First-principles data

According to r2SCAN+U+rVV10, CrO (Cccm) has a magnetic moment of 0.00 μB per atom.
According to r2SCAN, KAgAc₂Se₄ (R-3m) has a D_calc of 6.12 g/cm^3 and a cohesive energy of the solid of 4.39 eV atom⁻¹.
At the r2SCAN level, Cu3Ni2SbO6 (C2/m) shows a computed Eg of 1.11 eV.
At the PBE level, InAl3O6 (R32) shows an E_form of -2.56 eV atom⁻¹.
At the r2SCAN+rVV10 level, K₄Cu₃Cl₈ (I4/mmm) shows a maximum atomic magnetic moment μ_max of 0.38 μB, a volume magnetization μ0M of 0.00 T and an E(lowest non-FM order) − E(FM) of -6 meV per magnetic atom.
According to r2SCAN+rVV10, LiAg₃VO₄ (C2/m) has an E_form of -1.48 eV atom⁻¹.
According to PBE, PuB6 (Pm-3m) has a D_calc of 7.40 g/cm^3, an E_hull (compound itself excluded from the hull) of -3 meV/atom, a cohesive energy of the solid of 6.24 eV atom⁻¹ and a density of states at the Fermi level of 0.52 per eV per atom. Experiment gives it a density of 7.31 g/cm³ (X-ray).
At the r2SCAN+U+rVV10 level, FeNbI₆ (P1) (remark: the magnetic order is undecided) shows a maximum atomic magnetic moment μ_max of 3.59 μB, a volume magnetization μ0M of 0.12 T and an E(lowest non-FM order) − E(FM) of -6 meV per magnetic atom.
According to HSE06, CsCaP (P4/nmm) has a computed minimum vertical gap between the valence and conduction bands of 2.62 eV.
According to PBE, NaPS₃ (P2₁/m) has a D_calc of 1.97 g/cm^3, an E_hull (compound itself excluded from the hull) of -9 meV/atom and a cohesive energy of the solid of 3.33 eV atom⁻¹.
According to r2SCAN, InTaN₂ (I-42d) has a magnetic moment of 0.00 μB per atom.
According to HSEsol, K2PdBr5 (P4/mmm) has an E_form of -1.16 eV atom⁻¹.
According to r2SCAN, ScPtAl (Pnma) has a magnetic moment of 0.00 μB per atom.
At the r2SCAN level, Sc₅Ni₃C₆ (Pmm2) shows a volume of 12.1 Å3/atom.
According to r2SCAN, Cr2V3Se6 (P-31m) has a maximum atomic magnetic moment μ_max of 2.86 μB, a volume magnetization μ0M of 0.00 T and an E(lowest non-FM order) − E(FM) of -77 meV per magnetic atom.
At the HSE06 level, NaInF4 (P2/c) shows an E_form of -2.74 eV atom⁻¹.
According to DD-r2SCANH with spin-orbit coupling, CsAsO₃ (C222₁) has a DD-r2SCANH minimum direct gap minus fundamental gap of 0.21 eV.
At the r2SCAN level, RuOF3 (Immm) shows a binding energy Eb between chains of 63 meV/Å.
According to HSE06+D3, SbI₃ (P6₃/mmc) has a computed Eg of 2.23 eV. As measured, SbI3 (R-3) has a band gap of 2.2 eV.
According to r2SCAN+rVV10, AgFeSe₂ (Pc) has a maximum atomic magnetic moment μ_max of 3.50 μB, a volume magnetization μ0M of 0.00 T, a Fermi-level spin polarization magnitude of 0.0 % and an E(lowest non-FM order) − E(FM) of -188 meV per magnetic atom.
According to r2SCAN, K₂CuMnFeS₄ (P4₂22) has a volume of 21.6 Å3/atom.
At the HSE06 level, K₃YF₆ (Fm-3m) shows a computed minimum vertical gap between the valence and conduction bands of 8.04 eV.
According to HSE06, Cd₂AsCl (P-4m2) has a computed Eg of 1.32 eV.
At the r2SCAN level, LuScOs₂ (Fm-3m) shows an E_form of -0.26 eV atom⁻¹.